Simulation summary

formula, symmetry, case, method, remark, result
MoSi₂, -, "(1 1 -1) face, C11b structure, unreconstructed, vicinal to (110), third lowest-energy edge termination in PBEsol at midway chemical potentials, whose least coordinated atom is Mo with 5 neighbours, with 1 fewer Si atom per period than the crystal and its terraces would have", RPBE on rescaled PBEsol geometries, not checked against measurements, E_surf (chemical potentials midway between the pure elements' limits) 2.44 J/m2
gaseous SnMe3(OSiMe3), -, name: trimethyl(trimethylsiloxo)tin, B2GP-PLYP-D3(BJ)//ωB97X-D3(BJ), not checked against measurements; the ion is at best metastable, EA (adiabatic) -0.24 eV; VDE of the anion 1.54 eV
wurtzite GaN, P63mc, "B on Ga's site next to a vacancy of Ga, net spin 3 μB at charge 0 and 2 μB at charge -1, in a metastable form at charge -1", DD-r²SCAN, the spin is unsure, mass-weighted structural difference ΔQ = (Σ mi ΔR_i²)^½ between charge states 0 and -1 1.72 amu^½ Å; maximum ionic displacement between the 0 and -1 charge states 0.12 Å
RuSiTa, Ima2, "r2SCAN structure, axes c < a < b", LAK + Boltzmann transport with a constant relaxation time, the same calculation in r2SCAN missed its lab check on Hall coefficients for a constant mean free path; so anisotropic that a polycrystal's value can lie far from the mean, ordinary Hall coefficient for B ∥ a and ωcτ ≪ 1 at 295 K (RH < 0 for electrons) -12.3 ×10⁻¹⁰ m³/C; low-field ordinary Hall constant at 295 K for a field applied along the b direction (positive if hole-like) -6.54 ×10⁻¹⁰ m³/C; low-field ordinary Hall coefficient RH at 295 K for B ∥ c -0.167 ×10⁻¹⁰ m³/C; directional mean of the ordinary Hall coefficient for ωcτ ≪ 1 at 295 K (RH < 0 for electrons) -6.33 ×10⁻¹⁰ m³/C
"loss of a C atom from CCHCHCHCC* to the Rh(211) surface, leaving CCHCHCHC* + C*", -, -, harmonic transition-state theory on rev-vdW-DF2, this method missed its lab check on barriers, "log10 k_fwd (s⁻¹) at 200 °C 0.7; log10 k_fwd (s⁻¹) at 300 °C 2.9; log10 k_fwd (s⁻¹) at 400 °C 4.5; log10 of the reverse rate constant in s⁻¹ at 300 °C, per site at unit coverages -3.3"
an intermediate of the gas-phase ligand exchange ZrCl4 + BH3 → ZrHCl3 + BH2Cl, -, "singlet, with both the old and the new bonds", ωB97X-D3(BJ), -, Zr–Cl distance (bond broken in the reaction) 2.56 Å; MBO(Zr–Cl) for the bond broken during the reaction 0.51; B–H distance (bond broken in the reaction) 1.24 Å; MBO(B–H) for the bond broken during the reaction 0.74; r(Zr–H) for the bond made in the reaction 2.17 Å; Mayer bond order (MBO) of the Zr–H bond created during the reaction 0.22
"H-loss step CH₃CH₂CH* → CH₃CH₂C* + H* on the ScSi(010) slab (Sc/Si-terminated, bulk cell edges c < a < b)", -, -, harmonic transition-state theory on rev-vdW-DF2, this method missed its lab check on barriers; the program warned about an electronic state, "log10 k_fwd (s⁻¹) at 200 °C 5.3; log10 k_fwd (s⁻¹) at 300 °C 6.8; log10 k_fwd (s⁻¹) at 400 °C 7.8; log10 of the reverse rate constant in s⁻¹ at 300 °C, per site at unit coverages 4.4"
beta-Ga2O3, C2/m, "Sn on Ga's site next to interstitial O, in its lowest form at each charge", HSE06, not checked against measurements, "lowest eigenvalue of the elastic dipole tensor in charge state -1, with the Fermi level at the VBM (positive for lattice expansion) 3.2 eV; second-largest principal value of the elastic dipole tensor Pij at q = -1 with the Fermi level at the valence band edge (positive sign for expansion) 20.1 eV; maximum principal elastic dipole, charge -1, EF − E_VBM = 0 (positive for expansion) 23.4 eV"
Al/Ir-terminated IrAl(110) with one Ir atom 2.3 Å below the surface replaced by Ru, -, -, rev-vdW-DF2, -, h_Ru above the clean-surface top atomic plane -2.33 Å; off-site relaxation distance of ruthenium 0.01 Å; closest ruthenium–aluminum contact distance 2.52 Å; closest ruthenium–iridium contact distance 2.98 Å; atoms-in-molecules (AIM) charge of ruthenium -1.55 e; greatest distance moved by a host atom 0.06 Å
ALD surface step Al(CH₃CH(CH₂)CH₃)F₂* → AlF₂* + CH₃CH(CH₂)CH₃* on the Al/Rh-terminated RhAl(110) slab, -, -, rev-vdW-DF2, this method missed its lab check, activation energy (Ea) relative to the adsorbed reactant state 0.39 eV; apparent activation energy relative to the gas-phase reactant -1.62 eV
clean W(110) surface, -, "reaction [C5H7O2]* + Hf(OtBu)4 → OtBu* + [C5H7O2]Hf(OtBu)3* (Hf(OtBu)4 = tetrakis(tert-butoxo)hafnium) at a full inhibitor layer of acetylacetone (enol) (bound by Hacac → C5H7O2* + ½ H2; 2.7 per nm²), 1.48 nm² cell", rev-vdW-DF2//r²SCAN+rVV10, "not checked against measurements; from a constrained structure, not a true saddle", ΔETS (vs. separated reactants) 5.22 eV; energy barrier with respect to the adsorbed state 5.93 eV
Si₃N₄/Si(111) interface, -, Si atom (bonded to 4 N at 1.67 to 1.86 Å; 1.7 Å from the defect's centre; 1.5 Å into the amorphous Si3N4 from the interface) at an N dangling bond (backed by two Si) (charge 0; spin moment 1 μB; 0.8 Å into the amorphous Si3N4 from the interface) in a stack, PBEsol ΔSCF on HSE06 geometries, atoms' shifts narrowly missed their lab check; one small model of the interface; not converged with the cell's size; the frozen core made Si's shifts 12% too large in test molecules, initial-state Si 2p binding energy shift relative to the same atom in the defect-free structure -0.54 eV